Compound  System  Functional  Remark  ¹¹⁵In C_Q [MHz]
amorphous phase of In-Ga-Zn-O with 3:1:2 cation stoichiometry  In atom (bonded to 5 O at 2.14 to 2.24 Å), quenched sample no. 1, free of defects  LAK on r2SCAN geometries  such values missed their lab check, which had only other elements; a learned potential made the glass  218